| Formula | Symmetry | Theory | Remark | ΔH$_{mix}$ relative to YInSe$_{3}$ (P3m1) and YInS$_{3}$ (P3m1) [meV/atom] |
|---|---|---|---|---|
| Y$_{2}$In$_{2}$SeS$_{5}$ | Cm | B1WC | doubtful: it includes the strain energy of another functional's geometry | 15.46 |